Within r2SCAN+rVV10, the short-circuited TiN(111)/wz-Al$_{0.86}$B$_{0.14}$N(0001)/TiN(111) heterostructure with each electrode terminated by its N plane (8 cation planes thick, ordered alloy with zigzag chains of the rarer cation, rock-salt TiN strained to fit the film, single domain, planes counted from the interface that the polarization points away from) (remark: not checked against measurements; an electrode reconstructed; an interface reacted) is found to have a LDOS at E$_{F}$ (cation plane 7) of 0.00072 per eV per cation and a LDOS at E$_{F}$ (cation plane 8) of 0.0038 per eV per cation.
Within DD-PBE0 on HSE06 geometries, Al on Si's site next to P on Si's site in Si2N2O [Cmc21] (charge -1, spin 1/2, about C1 symmetry, nucleus: Si with 1 O at 1.62 Å and 3 N at 1.71 to 1.73 Å, 2.98 Å from the atom with the most spin) (remark: this charge is never the stable one) is found to have a spin density integrated over the atom's Voronoi cell of 0.007 electrons.
Within DFT-PBEsol, the band of the rock of CH3 bonded to N (the 2nd highest in wavenumber of 4 such; one mode per cell) at the reacting site after the step SiMe3(NMe2) → SiMe3* + NMe2* on bare α-quartz SiO$_{2}$(0001) reconstructed with surface Si-O-Si bridges (1.4 nm² cell) (remark: not checked against measurements; the product may have lower forms; rough, from few k-points) is found to have an IR intensity per cell summed over both in-plane directions of 4.0 km/mol.
An O atom (neighbours Zn at 1.86 Å (which has 4 O), Zn at 1.89 Å (4 O), Zn at 1.89 Å (4 O)) in amorphous 1:3:6 indium-gallium-zinc oxide (defect-free, quenched sample 7, 1 eV broadening, energy scale calibrated to ZnO's measured peak) was studied in r2SCAN with half a core hole (remark: such values missed their lab check; a learned potential made the glass), where its O K-edge absorption onset at a cross section of 0.25 Mb equals 531.56 eV, its center of mass of the O K-edge XAS spectrum between 528 and 548 eV equals 539.01 eV, its photon energy of the 1st of 5 absorption maxima at the oxygen K edge equals 533.5 eV, its O K-edge XAS peak position (peak 2 of 5) equals 536.3 eV, its O K-edge XANES peak position (peak 3 of 5) equals 537.9 eV and its O K-edge XAS peak position (4th of 5 peaks) equals 541.9 eV.
A Ga atom (neighbours O at 1.82, 1.88 and 1.94 Å; H at 1.60 Å; nearest metal Zn at 3.15 Å; 1.6 Å from the defect) at an O vacancy holding one H (charge +1; as H on metal; the missing O was bonded to 1 In, 1 Ga and 1 Zn; nearest metals Ga at 1.8 Å, Zn at 2.3 Å, In at 2.6 Å, Ga at 3.2 Å and Zn at 3.3 Å) in amorphous In-Ga-Zn oxide (In:Ga:Zn = 1:2:1) was studied in DFT (r2SCAN) (remark: not checked against measurements; a learned potential made the glass; without the cell's charged background, about 0.2 eV higher per unit of positive charge; with the core hole its sign may differ), where its ΔE$_{B}$(Ga 1s, initial state) with respect to the pristine-film Ga average equals 0.36 eV and its Ga 1s BE shift (initial state only, same atom, defective minus pristine) equals 0.19 eV.
Within ωB97X-D3(BJ), the gas-phase oxidative addition of H$_{2}$S to Rh(acac) giving RhH(acac)(SH) (acac: acetylacetonate) (remark: a ground state's spin is unsure) is found to have a molar reaction entropy Δ$_{r}$S at T = 298 K and p = 1 bar of -162.5 J/(mol K) and a ZPE contribution to the enthalpy of reaction of 9.4 kJ/mol.
Within DFT-PBEsol, the band of the O-H stretch of OH bonded to Hf and La (one mode per cell) at the reacting site after the step O-HfCl3* + H2O → O-HfCl2(OH)* + HCl (earlier: HfCl4 binds at O-H and loses Cl as HCl) on hexagonal La$_{2}$O$_{3}$(0001) hydroxylated to 10.0 OH groups per nm² (1.2 nm² cell) (remark: not checked against measurements; one of several forms of this termination; the product may have lower forms; rough, from few k-points) is found to have an IR intensity per cell summed over both in-plane directions of 33 km/mol.
wurtzite Al0.67Sc0.33N with Ti on 8.33% of the cation sites and C on 8.33% of the anion sites (stress-free, one quasi-random Al28Sc16Ti4C4N44 cell, uniform polarization reversal through the layered hexagonal structure) was studied in r2SCAN+rVV10 (remark: this method missed its lab check; real films switch at far lower fields), where its intrinsic E$_{c}$ from the steepest slope of the path (forward) equals 9.7 MV/cm and its ideal coercive field from the steepest point of the switching energy profile, backward equals 6.9 MV/cm.
Within TASK, substitutional Zn on an Si site near the amorphous SiO$_{2}$/amorphous InGaZnO$_{4}$ interface (5.7 Å into the amorphous SiO2 from interface 2, at a site bonded to 4 O) (remark: one site in one model; includes a wider rearrangement of the stack; involves a charge at which the stack's own anions bond to each other; the same calculation in HSE06 missed its lab check) is found to have a 0/-2 trap level above the valence band edge of amorphous InGaZnO$_{4}$ of 0.78 eV.
CH$_{3}$C(CH$_{2}$)NCH$_{2}$ adsorbed on the (010) surface of NiSi with mixed Ni/Si termination (lattice parameters b < a < c) was studied in detailed balance with unit sticking on RPBE//rev-vdW-DF2 (remark: the same calculation in rev-vdW-DF2 missed its lab check on binding energies), where its base-10 logarithm of the desorption rate constant in s⁻¹ at 200 °C equals -2.7, its base-10 logarithm of the desorption rate constant in s⁻¹ at 300 °C equals 1.1 and its base-10 logarithm of the desorption rate constant in s⁻¹ at 400 °C equals 3.7.
the reaction CH3CH2OH* → CH2CH2OH* + H* on Ru(0001) precovered with 2.5 acac per nm² (1.59 nm² cell, acac: acetylacetonate) was studied in RPBE//rev-vdW-DF2 (remark: the reactant is unbound in this method, so this means little), where its E$_{a}$ from the adsorbed reactant equals 0.93 eV.
NH$_{2}$ on acac-precovered Ir(211) (1.6 acac/nm²) (1.82 nm² cell, acac: acetylacetonate) was studied in r2SCAN+rVV10//rev-vdW-DF2 (remark: the same calculation in rev-vdW-DF2 missed its lab check on clean surfaces; the layer has a lower arrangement that the search missed; the search may have missed a lower arrangement of the layer), where its energy of formation from NH$_{3}$(g) and H$_{2}$(g) equals -1.27 eV.
Within DFT (r2SCAN), a freestanding NW (wire axis ∥ [100], D = 1.34 nm) of Os$_{2}$Al$_{3}$ [I4/mmm] (32 atoms per repeat, as Al19Os13) (remark: not checked against measurements; magnetic here, unlike the bulk, perhaps spuriously) is found to have a formation energy per atom relative to the bulk compound at 0 K (chemical potential of excess atoms taken from osmium metal) of 0.663 eV per atom and a nominal-area surface energy γ (0 K, excess atoms at the chemical potential of bulk Os metal) of 2.60 J/m2.
Within hybrid DFT (HSE06), H interstitial in amorphous SnO$_{2}$ (156-atom sample no. 3) (remark: a learned potential made the glass; not checked against measurements; the RPA puts such levels lower in energy) is found to have a depth of the (+1/-1) level below the conduction band edge with each charge state at its most stable site and only the hydride counted at -1 of -1.37 eV and a CTL (+1/-1) depth from the CBM, most stable site at each charge of -0.91 eV.
An O atom (bonded to 2 Si at 1.62 to 1.64 Å with an angle of 127°; 2.3 Å from the defect's centre; 2.3 Å into the amorphous SiO2 from the interface) at an O vacancy (charge 0; 0.6 Å into the amorphous SiO2 from the interface) in a stack of SiO2 on Si0.75Ge0.25(110) strained to Si was studied in r2SCAN ΔSCF on HSE06 geometries (remark: atoms' shifts narrowly missed their lab check; one small model of the interface), where its O 1s BE shift vs. the same atom without the defect equals -0.19 eV.
Within HSE06 on r2SCAN geometries, an O atom (bonded to 2 In and 2 Zn at 1.98 to 2.22 Å) in amorphous 2:1:3 indium-gallium-zinc oxide (defect-free, quenched sample 7) (remark: such values missed their lab check; a learned potential made the glass) is found to have a NQCC C_Q for ¹⁷O of -2.95 MHz.
$\mathrm{V_{O}}$ in magnesia (MgO) [Fm-3m] (net spin 1 μB at charge +1 and 0 μB at charge 0) was studied in DD-r2SCAN (remark: such values missed their lab check), where its reorganisation energy λ for q = +1, starting at the q = 0 equilibrium geometry equals 1.27 eV, its Huang–Rhys factor S for relaxation in charge state +1 from the geometry of charge state 0 equals 18, its effective mode energy in charge state +1, one-dimensional +1/0 configuration coordinate equals 64 meV, its reorganisation energy λ for q = 0, starting at the q = +1 equilibrium geometry equals 1.26 eV, its Huang–Rhys factor S for relaxation in charge state 0 from the geometry of charge state +1 equals 18 and its effective mode energy in charge state 0, one-dimensional +1/0 configuration coordinate equals 64 meV.
A Hf atom (in C4H12HfN2; bonded to 2 N, and to 3 O of the surface) of the adsorbed product of the step O-H* + O-Hf(NMe2)3* → (O)2Hf(NMe2)2* + HNMe2 (earlier: Hf(NMe2)4 binds at O-H and loses NMe2 as HNMe2) on am-InGaZnO$_{4}$ with a surface OH concentration of 6.9 per nm² (coverage 0.86 per nm²) was studied in HSE06 ΔSCF on r2SCAN+rVV10 geometries (remark: its lab check passed, but had no case like this; one small patch, and a learned potential made the glass; the surface is metastable, as it has a lower form; its calibration, in a metal, may not carry over; the product may have lower forms; less sure for a transition metal in a compound), where its Hf 4f7/2 binding energy (referenced to the vacuum level of the adsorbate-free surface, calibrated to one measured line) equals 20.11 eV.
Solute Cr atoms in titanium diboride (TiB$_{2}$) [P6/mmm] (rich limits set by the pure elements or spontaneous vacancies, ignoring other compounds) was studied in RPBE on r2SCAN geometries (remark: the same calculation in r2SCAN missed its lab check; may not be converged with the cell's size; this route is in doubt), where its activation energy for Ti-vacancy-mediated diffusion at equilibrium under Ti-rich conditions, referenced to the most stable site equals 9.99 eV and its equilibrium activation energy for diffusion by the Ti vacancy mechanism, relative to its most stable site (B-rich limit) equals 6.89 eV.
H interstitial in 4:1:1 (In:Ga:Sn) amorphous In-Ga-Sn oxide was studied in HSE06 (relaxed in HSE06) + transition-state theory with r2SCAN prefactors (remark: a learned potential made the glass; the activation energy is too high, to judge by measurements on In-Ga-Zn oxides), where its inter-sample standard deviation of the diffusivity activation energy, charge state +1, between 100 and 400 °C equals 0.16 eV.
A Cl atom (bonded to Hf; one of 2 alike) of intact adsorbed HfCl4 on aminated m-HfO$_{2}$(001) surface with bridging NH$_{2}$ and bridging OH coverages of 3.8 and 3.8 nm⁻², respectively (coverage 0.95 per nm²) was studied in PBEsol ΔSCF on r2SCAN+rVV10 geometries (remark: not checked against measurements; the surface is metastable, as it has a lower form), where its Cl 2p3/2 core-level shift (CLS) from the line of Cl bound to Hf in gas-phase HfCl$_{4}$ equals -2.98 eV.
Within hybrid DFT (HSE06), a silicon monovacancy near the interface of SiO$_{2}$ with the (111) face of silicon (8.0 Å into the Si from interface 1, at a site bonded to 4 Si) (remark: one site in one model; shallow levels aren't counted) is found to have a ground-state charge state in the p-type limit (E$_{F}$ at the Si VBM) of 0.00 e and a thermodynamically stable charge state for E$_{F}$ at the Si CBM of -2 e.
Within DFT (r2SCAN), $\mathrm{S_{C}}$–$\mathrm{C_{i}}$ in 4H-silicon carbide (on the hexagonal site of C, net spin 0 μB at charge 0 and 1 μB at charge -1) (remark: it has rearranged away from the named sites) is found to have a total mass-weighted distortion ΔQ (0/-1) of 1.09 amu^½ Å and a max. atomic displacement, 0/-1 of 0.13 Å.
Within rev-vdW-DF2, Al(N(CH3)3) adsorbed on Al/Cu-terminated θ-CuAl2(101) is found to have a net charge of the adsorbed species by Bader analysis of 0.59 e, a ΔΦ$_{ads}$ at an area of 1.41 nm² per adsorbate of -1.23 eV and a highest unscaled harmonic adsorbate frequency ω$_{max}$ of 3035 1/cm.
$\mathrm{Be_{B}}$–$\mathrm{N_{B}}$ in h-boron nitride [P6$_{3}$/mmc] (at the measured lattice, charge -1, atom: Be with 3 N at 1.54 to 1.56 Å, part of the defect) was studied in HSE06 ΔSCF on r2SCAN geometries (remark: such values missed their lab check, which had only other elements), where its Be 1s BE shift referenced to the beryllium-on-boron defect with charge -1 equals 0.20 eV.
Within RPBE//rev-vdW-DF2, the elementary step cyclo[C(CH$_{2}$)CHCCHCH]* → cyclo[C(CH$_{2}$)CCCHCH]* + H* on D0₂₃-type ZrAl$_{3}$(110) with Al termination (remark: not checked against measurements) is found to have a ΔE$_{rxn}$ (species adsorbed separately) of -0.08 eV.
Within HISS, Ge on Al's site next to a vacancy of O in alpha-Al2O3 [R-3c] (net spin 0 μB at charge +3 and 1 μB at charge +2, in a metastable form at charge +2) (remark: one charge is never the lowest (negative U); the pair isn't bound at some charges) is found to have a total mass-weighted distortion ΔQ (+3/+2) of 2.10 amu^½ Å and a max. atomic displacement, +3/+2 of 0.17 Å.
$\mathrm{Fe_{Ga}}$–$\mathrm{Mg_{Ga}}$ in alpha-gallium(III) nitride (charge -1, spin 5/2, about Cs symmetry, nucleus: Ga with 4 N at 1.94 to 1.95 Å, 3.19 Å from the atom with the most spin, mean of 2 alike) was studied in PBEsol on HSE06 geometries, where its ⁶⁹Ga quadrupole coupling constant equals 1.95 MHz and its spin density integrated over the atom's Voronoi cell equals 0.013 electrons.
Within harmonic transition-state theory on rev-vdW-DF2, the reaction MoO2F2* → MoOF2* + O* on Mo(110) precovered with 7.1 CH3 per nm² (1.12 nm² cell) (remark: this method missed its lab check on clean surfaces' barriers; may be too fast, as any rise to the separated fragments isn't counted) is found to have a log10 of the forward rate constant in s⁻¹ at 200 °C of 4.4, a log10 of the forward rate constant in s⁻¹ at 300 °C of 5.9, a log10 of the forward rate constant in s⁻¹ at 400 °C of 7.0 and a log10 of the reactive sticking coefficient at 300 °C, neglecting site blocking by the layer of 0.0.
Within HISS, a regular Ge-Ge bond with added N near the interface of GeO2 on Ge(001) (1.1 Å into the Ge from interface 1) (remark: one site in one model; the defect moves or rebonds away from this site; a nearby site is lower; a lower state of another sort isn't counted; includes a wider rearrangement of the stack; the same calculation in HSE06 missed its lab check) is found to have a thermodynamic charge-state transition energy (+1/-1) from the top of the germanium valence band of 0.55 eV.
Within DFT-PBEsol, the band of the O-H stretch of OH bonded to Si (one mode per cell) at the reacting site after the step O-H* + Hf(NMe2)4 → O-Hf(NMe2)3* + HNMe2 on Si0.5Ge0.5(100), with OH on each dimer's Si and H on its Ge, on alternate sides of the row (1.2 nm² cell) (remark: one random arrangement of the alloy; the product may have lower forms) is found to have a harmonic vibrational frequency of 3621 1/cm.
the elementary step Al(CH$_{3}$)$_{2}$F* + * → Al(CH$_{3}$)$_{2}$* + F* on Ni$_{2}$Al$_{3}$(10-11) with Al termination was studied in harmonic transition-state theory on r2SCAN+rVV10//rev-vdW-DF2 (remark: the same calculation in rev-vdW-DF2 missed its lab check on barriers), where its log10 of the forward rate constant in s⁻¹ at 200 °C equals 7.3, its log10 of the forward rate constant in s⁻¹ at 300 °C equals 8.3, its log10 of the forward rate constant in s⁻¹ at 400 °C equals 9.1, its 300 °C reverse rate constant per site at unit coverages, log10(k/s⁻¹) equals 9.2 and its log10 of the reactive sticking coefficient at 300 °C equals 0.0.